Computed values

Within SevenNet-0 (machine-learned potential), NaLiCuF6 in P312 (remark: without LO-TO splitting) is found to have a top optical phonon of 442 cm⁻¹.
Mo4MgAl19 in #1 (middle pair) was studied in PBEsol, where its density of states within about 0.4 eV of the Fermi level equals 0.242 states/eV per atom.
Within PBEsol, a Si-for-Ge substitution in ScAlGe in #139 (substitution level 1/10) is found to have a density of states within about 0.4 eV of the Fermi level of 0.408 states/eV per atom.
A (10-10) film of Y3PtZn3Si2 (film thickness ~12 Å, plane indexed on the ordered lattice, Lu replacing the outermost Y atoms) was studied in PBEsol, where its density of states within about 0.2 eV of the Fermi level equals 0.469 states/eV per atom.
WSnS2Te2 in #8 was studied in rVV10, where its lowest optical phonon at the zone centre (negative if imaginary) equals 40.61 cm⁻¹.
A Hg-for-Cd substitution in MgCd3Zn2O6 in #146 (substitution level 1/12) was studied in HSE06, where its calculated widest gap near the Fermi level equals 1.677 eV and its calculated gap between filled and empty levels equals 1.677 eV.
Within LDA, RbKCl2F12 in #148 (remark: doubtful) is found to have a mean electron mass of 3.19 electron masses.
A sheet of CuV2F12 was studied in HISS, where its calculated widest gap near the Fermi level equals 5.086 eV, its calculated gap between filled and empty levels equals 5.086 eV and its largest spin moment on one atom equals 0.872 μB.
Ti3TaNb2GeSi2 in #38 was studied in r2SCAN, where its bulk modulus equals 178 GPa.
Within PBEsol, the PdNiTe (010) surface in #62 (5.6-Å-thick slab) is found to have a work function of 4.67 eV.
the Ir2Co3Ag (11-20) surface in #156 (8.0-Å-thick slab) was studied in r2SCAN, where its work function equals 4.47 eV.
Within r2SCAN+D3(BJ)-ATM, a Tl-for-In substitution in Sr2Pt4Zn3In in #115 (substitution level 1/4) is found to have a density of states within about 0.4 eV of the Fermi level of 0.338 states/eV per atom.
Within HSE06, the La2OSe2 (110) surface in #36 (12.0-Å-thick slab) is found to have an electron affinity of 3.18 eV.
the InSn (001) surface in #59 (13.4-Å-thick slab) was studied in HISS (remark: doubtful: it includes the strain energy of another functional's geometry), where its surface energy equals 0.27 J/m².
Within optB86b-vdW, the neutral Pt vacancy (site 2 of 3) in ZrSnPt3Se10 in #156 (vs. pure elements, 45 atoms/cell) (remark: doubtful: it includes the strain energy of another functional's geometry) is found to have a defect formation energy of 3.36 eV.
Within PBEsol, a F-for-O substitution (next to 4 Eu) in europium hafnate in #227 (substitution level 1/28) is found to have a density of states within about 0.4 eV of the Fermi level of 0.892 states/eV per atom, a spin polarisation near the Fermi level of 99.91 %, a net spin moment of the cell of 49 μB and a largest spin moment on one atom of 6.139 μB.